According to r2SCAN + SOC, trigonal WMo2Te4Se2 (P3m1) has a valence-band spin splitting of 490 meV.